{"compound": "V₆Al₂C", "space_group": "Immm, orthorhombic", "system": "neutral aluminum vacancy, simulation box of 36 atoms", "method": "DFT-r2SCAN", "mean outward NN displacement Δr around the defect [angstrom]": -0.038, "maximum host-atom displacement [angstrom]": 0.138}
{"compound": "In₂GaN₃", "space_group": "C222₁, orthorhombic", "system": "neutral nitrogen vacancy (next to 2 Ga and 2 In), simulation box of 24 atoms", "method": "DFT-r2SCAN", "mean outward NN displacement Δr around the defect [angstrom]": 0.028, "maximum host-atom displacement [angstrom]": 0.266}
{"compound": "ZrSn₃S₇Se", "space_group": "Pm, monoclinic", "system": "neutral sulfur vacancy (site 6 of 7), simulation box of 36 atoms", "method": "r2SCAN+D3(BJ)", "mean outward NN displacement Δr around the defect [angstrom]": 0.145, "maximum host-atom displacement [angstrom]": 0.391}
{"compound": "Sr₂MgPd₄Sb₃", "space_group": "P4̄m2, tetragonal", "system": "neutral palladium vacancy (site 1 of 3), simulation box of 30 atoms", "method": "DFT-r2SCAN", "mean outward NN displacement Δr around the defect [angstrom]": -0.036, "maximum host-atom displacement [angstrom]": 0.081}
{"compound": "ilmenite CdSnO3", "space_group": "R-3", "system": "neutral Cd-on-Sn antisite, 40-atom cell", "method": "DFT-r2SCAN", "mean outward NN displacement Δr around the defect [angstrom]": 0.103, "maximum host-atom displacement [angstrom]": 0.131}
{"compound": "ScAu₄Zn₃", "space_group": "P4/mmm, tetragonal", "system": "neutral gold vacancy, simulation box of 32 atoms", "method": "DFT-r2SCAN", "mean outward NN displacement Δr around the defect [angstrom]": -0.075, "maximum host-atom displacement [angstrom]": 0.357}
{"compound": "CaLu₂Po₄", "space_group": "P2/m, monoclinic", "system": "neutral polonium vacancy (5-fold site), simulation box of 28 atoms", "method": "DFT-r2SCAN", "mean outward NN displacement Δr around the defect [angstrom]": -0.117, "maximum host-atom displacement [angstrom]": 0.146}
{"compound": "HfTaFe₄", "space_group": "F4̄3m, cubic", "system": "neutral tantalum vacancy, simulation box of 24 atoms", "method": "DFT-r2SCAN", "mean outward NN displacement Δr around the defect [angstrom]": -0.019, "maximum host-atom displacement [angstrom]": 0.229}
{"compound": "Mg₂Cd₃Se₃Te₂", "space_group": "Cm, monoclinic", "system": "neutral tellurium-on-selenium antisite defect (site 3 of 3), simulation box of 30 atoms", "method": "DFT-r2SCAN", "mean outward NN displacement Δr around the defect [angstrom]": 0.140, "maximum host-atom displacement [angstrom]": 0.163}
{"compound": "HfTiGe₂O₈", "space_group": "Cm, monoclinic", "system": "neutral germanium vacancy (site 1 of 2), simulation box of 36 atoms", "method": "DFT-HSE06", "mean outward NN displacement Δr around the defect [angstrom]": 0.109, "maximum host-atom displacement [angstrom]": 0.424}
{"compound": "InAl₅N₅As", "space_group": "P3m1, trigonal", "system": "neutral aluminum vacancy (site 4 of 5), simulation box of 36 atoms", "method": "DFT-r2SCAN", "mean outward NN displacement Δr around the defect [angstrom]": 0.191, "maximum host-atom displacement [angstrom]": 0.969}
{"compound": "BaSr₂Mn₂Si₄O₁₄", "space_group": "C2, monoclinic", "system": "neutral manganese vacancy (10-fold site), simulation box of 46 atoms", "method": "DFT-HSE06", "remark": "doubtful: the result may have an error that comes from the set-up or the analysis", "mean outward NN displacement Δr around the defect [angstrom]": 0.189}
{"compound": "InGa2Al5As8", "space_group": "Cm", "system": "neutral In-on-Ga antisite (site 2 of 2), 32-atom cell", "method": "DFT-r2SCAN", "mean outward NN displacement Δr around the defect [angstrom]": 0.127, "maximum host-atom displacement [angstrom]": 0.160}
{"compound": "YAuO₂", "space_group": "P6₃/mmc, hexagonal", "system": "neutral oxygen vacancy, simulation box of 32 atoms", "method": "DFT-r2SCAN", "mean outward NN displacement Δr around the defect [angstrom]": -0.179, "maximum host-atom displacement [angstrom]": 0.779}
{"compound": "ordered In₀.₃₇₅Ga₀.₆₂₅P", "space_group": "Pmm2, orthorhombic", "system": "neutral phosphorus vacancy (site 4 of 6), simulation box of 32 atoms", "method": "DFT-PBEsol", "mean outward NN displacement Δr around the defect [angstrom]": -0.144, "maximum host-atom displacement [angstrom]": 0.681}
{"compound": "HfNiCuIn", "space_group": "P3̄m1, trigonal", "system": "neutral hafnium-on-copper antisite defect, simulation box of 32 atoms", "method": "DFT-r2SCAN", "mean outward NN displacement Δr around the defect [angstrom]": 0.079, "maximum host-atom displacement [angstrom]": 0.218}
{"compound": "Zr₈Ga₄CN₃", "space_group": "P3̄m1, trigonal", "system": "neutral gallium-on-zirconium antisite defect (site 3 of 4), simulation box of 48 atoms", "method": "DFT-r2SCAN", "mean outward NN displacement Δr around the defect [angstrom]": 0.146, "maximum host-atom displacement [angstrom]": 0.399}
{"compound": "In₂Ga₃AlAs₆", "space_group": "P2, monoclinic", "system": "neutral indium vacancy, simulation box of 24 atoms", "method": "DFT-r2SCAN", "mean outward NN displacement Δr around the defect [angstrom]": -0.165, "maximum host-atom displacement [angstrom]": 0.220}
{"compound": "Ti5Ru4Zn", "space_group": "P4/mmm", "system": "neutral Ti vacancy (site 1 of 3), 40-atom cell", "method": "DFT-r2SCAN", "mean outward NN displacement Δr around the defect [angstrom]": 0.011, "maximum host-atom displacement [angstrom]": 0.145}
{"compound": "BaPbSn₂O₆", "space_group": "Pmm2, orthorhombic", "system": "neutral oxygen vacancy (site 4 of 4), simulation box of 40 atoms", "method": "DFT-r2SCAN", "mean outward NN displacement Δr around the defect [angstrom]": -0.075, "maximum host-atom displacement [angstrom]": 0.075}
{"compound": "MgPd₃Au₁₂", "space_group": "P4/mmm, tetragonal", "system": "neutral magnesium-on-gold antisite defect (site 4 of 5), simulation box of 32 atoms", "method": "DFT-r2SCAN", "mean outward NN displacement Δr around the defect [angstrom]": -0.006, "maximum host-atom displacement [angstrom]": 0.175}
{"compound": "Ni5AgIn9", "space_group": "P31m", "system": "neutral In vacancy (next to 1 Ag, 6 In and 5 Ni), 30-atom cell", "method": "DFT-r2SCAN", "mean outward NN displacement Δr around the defect [angstrom]": -0.085, "maximum host-atom displacement [angstrom]": 0.423}
{"compound": "NaH₃O₂", "space_group": "Pbca, orthorhombic", "system": "neutral hydrogen vacancy (site 3 of 3), simulation box of 48 atoms", "method": "rVV10", "mean outward NN displacement Δr around the defect [angstrom]": -0.319, "maximum host-atom displacement [angstrom]": 0.496}
{"compound": "Ti4Zr2C5", "space_group": "R-3m", "system": "neutral Ti vacancy (site 1 of 2), 33-atom cell", "method": "DFT-r2SCAN", "mean outward NN displacement Δr around the defect [angstrom]": 0.173, "maximum host-atom displacement [angstrom]": 0.182}
{"compound": "Cd₄Zn₂S₅Te", "space_group": "Cm, monoclinic", "system": "neutral cadmium vacancy (site 1 of 4), simulation box of 24 atoms", "method": "DFT-r2SCAN", "mean outward NN displacement Δr around the defect [angstrom]": 0.013, "maximum host-atom displacement [angstrom]": 0.289}
{"compound": "Ti₃FeS₆", "space_group": "P3̄1c, trigonal", "system": "neutral iron-on-titanium antisite defect (site 1 of 2), simulation box of 40 atoms", "method": "DFT-r2SCAN", "mean outward NN displacement Δr around the defect [angstrom]": 0.007, "maximum host-atom displacement [angstrom]": 0.044}
{"compound": "Cu₄In₃AlO₈", "space_group": "C2/m, monoclinic", "system": "neutral indium vacancy (site 1 of 2), simulation box of 32 atoms", "method": "DFT-r2SCAN", "mean outward NN displacement Δr around the defect [angstrom]": 0.177, "maximum host-atom displacement [angstrom]": 0.385}
{"compound": "Nb₂Mo₂S₇Se", "space_group": "Pm, monoclinic", "system": "neutral sulfur vacancy (site 6 of 7), simulation box of 24 atoms", "method": "r2SCAN+D3(BJ)", "mean outward NN displacement Δr around the defect [angstrom]": 0.066, "maximum host-atom displacement [angstrom]": 0.286}
{"compound": "W2S3Se", "space_group": "Imm2", "system": "neutral S vacancy (site 1 of 3), 24-atom cell", "method": "r2SCAN+D3(BJ)", "mean outward NN displacement Δr around the defect [angstrom]": -0.042, "maximum host-atom displacement [angstrom]": 0.065}
{"compound": "TiPtAl", "space_group": "P6₃/mmc, hexagonal", "system": "neutral titanium vacancy, simulation box of 36 atoms", "method": "DFT-r2SCAN", "mean outward NN displacement Δr around the defect [angstrom]": -0.039, "maximum host-atom displacement [angstrom]": 0.277}
{"compound": "full-Heusler ZrFe₂Si", "system": "neutral iron-on-silicon antisite defect, simulation box of 32 atoms", "method": "DFT-r2SCAN", "mean outward NN displacement Δr around the defect [angstrom]": 0.019, "maximum host-atom displacement [angstrom]": 0.019}
{"compound": "Ni₅Ge₃", "space_group": "P6₃/mcm, hexagonal", "system": "neutral nickel vacancy (8-fold site), simulation box of 32 atoms", "method": "DFT-r2SCAN", "mean outward NN displacement Δr around the defect [angstrom]": -0.075, "maximum host-atom displacement [angstrom]": 0.111}